Computed values

When the reaction MoH2Cp2(g) + 5 HCHO(g) → Mo(s) + 5 C2H2(g) + 5 CO(g) + 6 H2(g) is calculated with rev-vdW-DF2 (remark: this method missed its lab check, putting depositions too far uphill), the electronic energy change of the reaction, ΔE is 12.80 eV, the free energy of reaction, ΔG$_{r}$, at 200 °C and a partial pressure of 1 bar for each gas is 4.53 eV, the free energy of reaction, ΔG$_{r}$, at 300 °C and a partial pressure of 1 bar for each gas is 3.08 eV and the free energy of reaction, ΔG$_{r}$, at 400 °C and a partial pressure of 1 bar for each gas is 1.62 eV.
When the reaction 11/4 Mo3Si(s) + SiH3CH3(g) → 5/4 Mo5Si3(s) + Mo2C(s) + 3 H2(g) is calculated with r2SCAN+rVV10//rev-vdW-DF2 (remark: not checked against measurements), the electronic energy change of the reaction, ΔE is -0.08 eV, the free energy of reaction, ΔG$_{r}$, at 200 °C and a partial pressure of 1 bar for each gas is -1.39 eV, the free energy of reaction, ΔG$_{r}$, at 300 °C and a partial pressure of 1 bar for each gas is -1.59 eV and the free energy of reaction, ΔG$_{r}$, at 400 °C and a partial pressure of 1 bar for each gas is -1.80 eV.
We ran r2SCAN+rVV10//rev-vdW-DF2 on the reaction Rh(EtCp)(CO)2(g) → Rh(s) + cyclo[C(CHCH3)CHCHCHCH](g) + 2 CO(g) + 1/2 H2(g) (remark: this method missed its lab check, putting depositions too far uphill) and found that its electronic energy change of the reaction, ΔE is 2.80 eV, its free energy of reaction, ΔG$_{r}$, at 200 °C and a partial pressure of 1 bar for each gas is 0.80 eV, its free energy of reaction, ΔG$_{r}$, at 300 °C and a partial pressure of 1 bar for each gas is 0.44 eV and its free energy of reaction, ΔG$_{r}$, at 400 °C and a partial pressure of 1 bar for each gas is 0.08 eV.
When the reaction 2 NiCp2(g) + SiHCl3(g) + 3 H2(g) → Ni2Si(s) + 4 CpH(g) + 3 HCl(g) is calculated with r2SCAN+rVV10//rev-vdW-DF2 (remark: this method missed its lab check, putting depositions too far uphill), the electronic energy change of the reaction, ΔE is -0.33 eV, the free energy of reaction, ΔG$_{r}$, at 200 °C and a partial pressure of 1 bar for each gas is -0.97 eV, the free energy of reaction, ΔG$_{r}$, at 300 °C and a partial pressure of 1 bar for each gas is -1.16 eV and the free energy of reaction, ΔG$_{r}$, at 400 °C and a partial pressure of 1 bar for each gas is -1.34 eV.
When the reaction Ni(dmap)2(g) → Ni(s) + 2 CH3N(CH3)CH2C(CH3)O(g) + H2(g) (dmap: 1-dimethylamino-2-propoxide) is calculated with optB88-vdW//rev-vdW-DF2 (remark: this method missed its lab check, putting depositions too far uphill), the electronic energy change of the reaction, ΔE is 1.13 eV, the free energy of reaction, ΔG$_{r}$, at 200 °C and a partial pressure of 1 bar for each gas is -1.11 eV, the free energy of reaction, ΔG$_{r}$, at 300 °C and a partial pressure of 1 bar for each gas is -1.51 eV and the free energy of reaction, ΔG$_{r}$, at 400 °C and a partial pressure of 1 bar for each gas is -1.90 eV.
We ran r2SCAN+rVV10//rev-vdW-DF2 on the reaction 2 Ru(dmbd)(CO)3(g) + 6 SiH3Cl(g) → Ru2Si3(s) + 3 SiCl2(g) + 6 C2H2(g) + 6 CO(g) + 13 H2(g) (dmbd: 2,3-dimethylbutadiene) (remark: this method missed its lab check, putting depositions too far uphill) and found that its electronic energy change of the reaction, ΔE is 23.91 eV, its free energy of reaction, ΔG$_{r}$, at 200 °C and a partial pressure of 1 bar for each gas is 8.79 eV, its free energy of reaction, ΔG$_{r}$, at 300 °C and a partial pressure of 1 bar for each gas is 6.09 eV and its free energy of reaction, ΔG$_{r}$, at 400 °C and a partial pressure of 1 bar for each gas is 3.37 eV.
We ran r2SCAN+rVV10//rev-vdW-DF2 on the reaction Ru(tmm)(CO)3(g) + SiCl4(g) → Ru(s) + SiCl2(g) + 2 C2H2(g) + 3 CO(g) + 2 HCl(g) (tmm: trimethylenemethane) (remark: this method missed its lab check, putting depositions too far uphill) and found that its electronic energy change of the reaction, ΔE is 10.90 eV, its free energy of reaction, ΔG$_{r}$, at 200 °C and a partial pressure of 1 bar for each gas is 5.87 eV, its free energy of reaction, ΔG$_{r}$, at 300 °C and a partial pressure of 1 bar for each gas is 4.94 eV and its free energy of reaction, ΔG$_{r}$, at 400 °C and a partial pressure of 1 bar for each gas is 4.02 eV.
We ran optB88-vdW//rev-vdW-DF2 on the reaction Ir(CH2CHCHCH2)Cp(g) + 25/2 H2(g) → Ir(s) + 9 CH4(g) (remark: this method missed its lab check, putting depositions too far uphill) and found that its electronic energy change of the reaction, ΔE is -11.40 eV, its free energy of reaction, ΔG$_{r}$, at 200 °C and a partial pressure of 1 bar for each gas is -7.40 eV, its free energy of reaction, ΔG$_{r}$, at 300 °C and a partial pressure of 1 bar for each gas is -6.96 eV and its free energy of reaction, ΔG$_{r}$, at 400 °C and a partial pressure of 1 bar for each gas is -6.48 eV.
When the reaction TaBr5(g) + 9/2 SiH3N(CH3)2(g) → TaSi2(s) + 9/2 CH3NCH2(g) + 5/2 SiBr2(g) + 9 H2(g) is calculated with optB88-vdW//rev-vdW-DF2 (remark: this method missed its lab check, putting depositions too far uphill), the electronic energy change of the reaction, ΔE is 8.85 eV, the free energy of reaction, ΔG$_{r}$, at 200 °C and a partial pressure of 1 bar for each gas is 1.22 eV, the free energy of reaction, ΔG$_{r}$, at 300 °C and a partial pressure of 1 bar for each gas is -0.12 eV and the free energy of reaction, ΔG$_{r}$, at 400 °C and a partial pressure of 1 bar for each gas is -1.48 eV.
We ran optB88-vdW//rev-vdW-DF2 on the reaction Mo(N(CH3)2)4(g) + 2/3 Si3H8(g) → MoSi2(s) + 4 HN(CH3)2(g) + 2/3 H2(g) (remark: this method missed its lab check, putting depositions too far uphill) and found that its electronic energy change of the reaction, ΔE is -2.82 eV, its free energy of reaction, ΔG$_{r}$, at 200 °C and a partial pressure of 1 bar for each gas is -4.36 eV, its free energy of reaction, ΔG$_{r}$, at 300 °C and a partial pressure of 1 bar for each gas is -4.73 eV and its free energy of reaction, ΔG$_{r}$, at 400 °C and a partial pressure of 1 bar for each gas is -5.09 eV.
We ran rev-vdW-DF2 on the reaction Sc(Me-amd)Cp2(g) + Al(N(CH3)2)3(g) → ScAl(s) + 3 CH3NCH2(g) + 6 C2H2(g) + 2 HCN(g) + 4 H2(g) (Me-amd: N,N'-dimethylacetamidinate) (remark: this method missed its lab check, putting depositions too far uphill) and found that its electronic energy change of the reaction, ΔE is 24.40 eV, its free energy of reaction, ΔG$_{r}$, at 200 °C and a partial pressure of 1 bar for each gas is 13.13 eV, its free energy of reaction, ΔG$_{r}$, at 300 °C and a partial pressure of 1 bar for each gas is 11.15 eV and its free energy of reaction, ΔG$_{r}$, at 400 °C and a partial pressure of 1 bar for each gas is 9.15 eV.
When the reaction CoCp(CO)2(g) + 2 SiH3CH3(g) → CoSi2(s) + C2H4(g) + 5/2 C2H2(g) + 2 CO(g) + 4 H2(g) is calculated with optB88-vdW//rev-vdW-DF2 (remark: this method missed its lab check, putting depositions too far uphill), the electronic energy change of the reaction, ΔE is 7.14 eV, the free energy of reaction, ΔG$_{r}$, at 200 °C and a partial pressure of 1 bar for each gas is 2.40 eV, the free energy of reaction, ΔG$_{r}$, at 300 °C and a partial pressure of 1 bar for each gas is 1.54 eV and the free energy of reaction, ΔG$_{r}$, at 400 °C and a partial pressure of 1 bar for each gas is 0.68 eV.
We ran rev-vdW-DF2 on the reaction 2 Co(CH2CHCH2)(CO)3(g) + SiHCl3(g) → Co2Si(s) + C2H4(g) + 2 C2H2(g) + 6 CO(g) + 3 HCl(g) (remark: this method missed its lab check, putting depositions too far uphill) and found that its electronic energy change of the reaction, ΔE is 10.65 eV, its free energy of reaction, ΔG$_{r}$, at 200 °C and a partial pressure of 1 bar for each gas is 3.77 eV, its free energy of reaction, ΔG$_{r}$, at 300 °C and a partial pressure of 1 bar for each gas is 2.49 eV and its free energy of reaction, ΔG$_{r}$, at 400 °C and a partial pressure of 1 bar for each gas is 1.22 eV.
When the reaction 4 CoAl(s) + Co(acac)3(g) → 2 Al2O3(s) + 5 Co(s) + 39/4 C(s) + 21/4 CH4(g) (acac: acetylacetonate) is calculated with RPBE//rev-vdW-DF2 (remark: this method missed its lab check, putting depositions too far uphill), the electronic energy change of the reaction, ΔE is -15.67 eV, the free energy of reaction, ΔG$_{r}$, at 200 °C and a partial pressure of 1 bar for each gas is -17.89 eV, the free energy of reaction, ΔG$_{r}$, at 300 °C and a partial pressure of 1 bar for each gas is -18.27 eV and the free energy of reaction, ΔG$_{r}$, at 400 °C and a partial pressure of 1 bar for each gas is -18.62 eV.
We ran optB88-vdW//rev-vdW-DF2 on the reaction Ir(EtCp)(cod)(g) + AlI3(g) + 9/2 H2(g) → IrAl(s) + 15/2 C2H4(g) + 3/2 I2(g) (cod: 1,5-cyclooctadiene) (remark: this method missed its lab check, putting depositions too far uphill) and found that its electronic energy change of the reaction, ΔE is 2.98 eV, its free energy of reaction, ΔG$_{r}$, at 200 °C and a partial pressure of 1 bar for each gas is 0.45 eV, its free energy of reaction, ΔG$_{r}$, at 300 °C and a partial pressure of 1 bar for each gas is -0.14 eV and its free energy of reaction, ΔG$_{r}$, at 400 °C and a partial pressure of 1 bar for each gas is -0.71 eV.
When the reaction TiBr4(g) + 9/2 SiH2Cl2(g) → TiSi(s) + 3 SiHCl3(g) + 1/2 SiBr2(g) + 3/2 H2(g) + 3 HBr(g) is calculated with r2SCAN+rVV10//rev-vdW-DF2 (remark: this method missed its lab check, putting depositions too far uphill), the electronic energy change of the reaction, ΔE is 3.24 eV, the free energy of reaction, ΔG$_{r}$, at 200 °C and a partial pressure of 1 bar for each gas is 1.82 eV, the free energy of reaction, ΔG$_{r}$, at 300 °C and a partial pressure of 1 bar for each gas is 1.56 eV and the free energy of reaction, ΔG$_{r}$, at 400 °C and a partial pressure of 1 bar for each gas is 1.30 eV.